[transition-state theory on HSE06-D3(BJ)//r2SCAN+rVV10 (no better than guessing on published processes)] amorphous MoO3 with 4.1 OH per nm² (a model of molybdenum's native oxide) versus amorphous SiO2 with 4.1 OH per nm², initial uptake of tricarbonyl(trimethylenemethane)ruthenium after the inhibitor acetic acid (100 Pa; a layer with a one-molecule gap in each cell wherever it stays), precursor at 10 Pa (remark: r2SCAN+rVV10 missed its lab check on sticking probabilities; first steps on ideal surfaces, not a film's selectivity; one patch of a glass that a learned potential made; the limits are for a further step that takes 1 s or no time; the reference surface relaxed to a lower form; the slab has a lower form; this approach missed its lab check on selectivity; uptake on oxidised Mo is rough): lower bound on log₁₀(r_Mo,ox/r_SiO2) for oxidized Mo at 250 °C = 1.3, upper estimate of the log10 relative uptake rate, surface-oxidized Mo versus SiO2, at 250 °C = 6.0